Simulation summary

When a (001) thin film of AuSn4 (thickness ≈ 10 Å, Ag substituted for the outermost Sn) is calculated with DFT-r2SCAN, the work function φ is 4.15 eV.
When the (100) surface of Sc4CS3 [I4/mmm] (12.6 Å film) is calculated with r2SCAN+D3(BJ), the work function φ is 2.75 eV.
We ran HISS on the (100) ZrHgS2 surface [No. 15] (15.5 Å thick layer) and found that its work function φ is 5.07 eV.
When the (11-20) surface of Cr2WMoN4 [P-6m2] (7.0 Å film) is calculated with DFT-r2SCAN (remark: doubtful: the cells may be in different spin or electronic states, so their differences needn't come from the stated change), the work function φ is 4.40 eV.
When the (10-11) Pt3Ag2 surface [No. 166] (9.6 Å thick layer) is calculated with MVS, the work function φ is 4.71 eV.
We ran r2SCAN+D3(BJ) on the (110) surface of CaNbRh2 [P4/mmm] (8.9 Å film) and found that its work function φ is 3.60 eV.
When the (101) surface of SrNi2Ge2 [I4/mmm] (7.6 Å film) is calculated with HISS, the work function φ is 4.24 eV.
We ran r2SCAN+D3(BJ)-ATM on the (10-11) aluminium diboride surface [No. 191] (10.2 Å thick layer) (remark: doubtful) and found that its work function φ is 4.28 eV.
We ran OFR2 on a (110) thin film of W2PtPd3 (roughly 9 angstroms thick, using the ordered phase's crystallographic axes, outermost palladium atoms replaced by silver) and found that its work function φ is 4.89 eV.
We ran DFT-r2SCAN on the (001) surface of Hf4NbN4 [I4/m] (4.5 Å film) and found that its work function φ is 2.82 eV.
We ran MS-PBEl on the (110) Ir3PtAl4 surface [No. 123] (4.1 Å thick layer) and found that its work function φ is 4.97 eV.
When the (010) surface of TaMoSi [Ima2] (12.0 Å film) is calculated with BEEF-vdW, the work function φ is 4.16 eV.